1. Li2Cu2CrTe4 (C2/m): r2SCAN mean distance from the Li site to its 14 nearest neighbours 3.330 Å